Simulation summary

* amorphous Ga-Zn mixed oxide with a molar Ga-to-Zn ratio of 5:1, Zn atom (bonded to 4 O; 3.64 Å from the defect) at interstitial H (charge -1; as a hydroxyl; nearest metals Ga at 2.3 Å, Ga at 2.3 Å, Zn at 3.0 Å, Ga at 3.0 Å and Ga at 3.1 Å): r²SCAN (remark: such values missed their lab check; a learned potential made the glass; the structure isn't a minimum in HSE06; metals trap two of the electrons) ⁶⁷Zn NQCC (C_Q) 23.1 MHz, asymmetry parameter of the nuclear quadrupole interaction 0.54
* P21/c Hf0.5Zr0.5O2 with 6.25% of the cations replaced by Pr, charge-balanced by O vacancies at 1.56% site concentration, zero stress, one Hf15Zr15Pr2O63 special quasirandom structure (SQS): r2SCAN+rVV10 (remark: not checked against measurements) one third of the trace of the optical dielectric tensor 4.69
* bare h-La2O3(0001), surface O atom (bonded to 3 La, and to Hf of the adsorbate; 0.2 Å above the adsorbate-free surface's top heavy atom) beside intact adsorbed Hf(NMe2)4, coverage = 0.83/nm2: r2SCAN ΔSCF on r2SCAN+rVV10 geometries (remark: its lab check passed, but had no case like this; the substrate's O line converged slowly) initial-state component of the O 1s binding energy shift with respect to the substrate line 0.51 eV
* monoclinic Ga2O3, complex formed by substitutional Ca on the Ga site and substitutional Zn on the Ga site (Ca(Ga)–Zn(Ga)), charge -1, spin 1/2, on the Ga site with 4 O at a mean 1.84 Å and the Ga site with 6 O at a mean 2.00 Å, about C1 symmetry, nucleus: Ga with 4 O at 1.81 to 1.86 Å, 1.86 Å from the atom with the most spin: HSE (remark: the isotropic part lacks core polarization) smallest-magnitude principal value of the ⁶⁹Ga hyperfine tensor -76.0 MHz, gallium-69 hyperfine parameter along the principal axis of second-strongest coupling -77.8 MHz, gallium-69 hyperfine parameter along the principal axis of strongest coupling -80.1 MHz
* baddeleyite-type HfO2, complex formed by substitutional F on the O site and substitutional Ti on the Hf site (F(O)–Ti(Hf)), O site with Hf coordination number 3 and average bond distance 2.08 Å, supercell moment 0 μB for charge +1, 1 μB for charge 0, metastable atomic arrangement for charge 0: DD-r2SCAN (+/0) thermodynamic transition level above the valence band edge 3.65 eV, (+/0) thermodynamic transition level below the conduction band edge 2.93 eV
* amorphous In-Zn mixed oxide with a molar In-to-Zn ratio of 2:1, O atom (bonded to 3 In and 1 Zn; 2.51 Å from the defect) at interstitial H (charge -1; as H on metal; nearest metals Zn at 1.7 Å, In at 2.1 Å, In at 2.2 Å, In at 3.0 Å and In at 3.0 Å): LAK on r2SCAN geometries (remark: such values missed their lab check; a learned potential made the glass; usually not the lowest form at this charge) ¹⁷O quadrupolar coupling constant C_Q -1.73 MHz
* the transition state of the gas-phase oxidative addition Ir(hfac)(CO)2 + CH3CH2I → Ir(C2H5)(hfac)I(CO)2, singlet path; hfac: hexafluoroacetylacetonate: ωB97X-D3(BJ) imaginary frequency ν‡ (absolute value) 376 cm^-1, Hirshfeld charge of the first reactant fragment -0.23 e
* β-Si3N4 (space group P63/m, no. 176), complex formed by substitutional C on the Si site and a N-site vacancy (C(Si)–V(N)), 3-fold Si-coordinated N site, mean distance 1.73 Å, total magnetic moment 0 μB for q = +3 and 1 μB for q = +2: r²SCAN (remark: one charge is never the lowest (negative U); this method missed its lab check) (3+/2+) thermodynamic transition level above the valence band edge 0.47 eV, (3+/2+) thermodynamic transition level below the conduction band edge 4.51 eV
* SiO2 on the polar faces of 4H-SiC, C atom (bonded to 1 C at 1.37 Å and 2 Si at 1.78 Å; bonded to the added C; 5.9 Å into the 4H-SiC from the interface at the Si face (0001) of 4H-SiC) at interstitial C (charge 0; spin moment 2 μB; 6.8 Å into the 4H-SiC from the interface at the Si face (0001) of 4H-SiC) in a stack: HSE (remark: one small model of the interface) ground-state IAO charge of C -0.65 e
* uncovered Cu(111) surface, reaction OH* → O* + H* (ligand's decomposition on a metal; following H2O → OH* + H), surface supercell of 0.88 nm²: RPBE//r2SCAN+rVV10 (remark: not checked against measurements) energy change of the reaction 0.70 eV, reaction energy to the product at the most stable site found 0.62 eV
* MgO (space group Fm-3m, no. 225), complex formed by substitutional B on the Mg site and substitutional F on the O site (B(Mg)–F(O)), charge -1, spin 1/2, about Cs symmetry, nucleus: O with 6 Mg at 2.09 to 2.13 Å, 3.02 Å from the atom with the most spin, mean of 2 alike: HSE a_iso(¹⁷O) -15.7 MHz, ¹⁷O dipolar hyperfine coupling T (A∥ = a_iso + 2T) -1.65 MHz, ¹⁷O C_Q 0.35 MHz, nuclear quadrupole coupling asymmetry η 0.83, integrated spin magnetization in the atom's Voronoi volume 0.012 electrons, s-orbital spin population in the atom's PAW sphere 0.002 electrons
* H2 adsorbed on single-layer WS2 without a substrate, adsorbed as the whole molecule, 0.72 per square nanometre: r2SCAN+rVV10 (remark: not checked against measurements) adsorption energy, negative when adsorption is favourable -0.03 eV